crystal & space group & functional & average volume per atom [Å³/atom] \\
\hline
Sc$_{2}$Sr$_{3}$O$_{6}$ & I4/mmm, No. 139 & DFT (r2SCAN) & 15.0 \\
OsTi$_{3}$B$_{4}$ & Pmmm, No. 47 & DFT (r2SCAN) & 10.0 \\
BeGa5SiBAs8 & P-42m & DFT (r2SCAN) & 20.4 \\
Ga$_{8}$Be$_{3}$GeSi$_{2}$B$_{2}$As$_{16}$ & P-4, No. 81 & DFT (r2SCAN) & 20.1 \\
Heusler Ru2TiAl & Fm-3m & DFT (r2SCAN) & 13.9 \\
Be$_{2}$Ni$_{4}$HfSi$_{2}$ & P4/mmm, No. 123 & DFT (r2SCAN) & 11.2 \\
Ti3P-type Ta$_{3}$Si & - & DFT (r2SCAN) & 16.8 \\
Zr$_{12}$O$_{13}$ & C2, No. 5 & DFT (r2SCAN) & 12.6 \\